DFT results

otavite (CdCO3), -1.5% biaxial strain in the (10-10) plane by DFT-r2SCAN => computed band gap Eg 3.46 eV
Ti2SSe3 (P3m1) by DFT (LDA) => D(E) averaged from about 0.4 eV below to about 0.4 eV above EF 0.331 states/eV per atom